## O vacancy with added Cl near the amorphous SiO₂/amorphous InGaZnO₄ interface, 5.6 Å into the a-SiO₂ from interface 1
r2SCAN results
remark: one site in one model; not checked against measurements
detachment energy of chlorine as a free atom, with the charge state staying at +1: 4.84 eV